Simulation summary

Sr2Sc2O5(010) surface (space group C2/m, monoclinic), thickness t = 8.2 Å | HISS | computed band gap: 4.74 eV
In3Ga3P2Sb3As (space group P1, triclinic) | DFT (PBEsol) | computed band gap: 0.00 eV